P4_2/mnm MoO2(101) deposited on R-3m Bi(01-12), fit 2 was studied in r²SCAN+rVV10, where its interface separation energy equals 0.904 J/m^2 and its shortest nearest-neighbor distance across the interface equals 2.79 Å.
F-43m ZnS(110) deposited on R-3m Bi2Te2S(0001) was studied in r²SCAN+rVV10, where its interface separation energy equals 0.252 J/m^2, its shortest nearest-neighbor distance across the interface equals 3.36 Å and its dipole potential step across the interface equals 0.201 eV.
P6/mmm VB2(10-11) deposited on P-4m2 InGaP2(100) [zincblende (110)] was studied in r²SCAN+rVV10 (remark: this method failed a lab check: work of separation), where its interface separation energy equals 1.48 J/m^2.
Within r²SCAN+rVV10, Fm-3m LaTe(100) deposited on P-4m2 InGaAs2(100) [zincblende (110)] is found to have a shortest nearest-neighbor distance across the interface of 2.85 Å and a dipole potential step across the interface of -1.87 eV.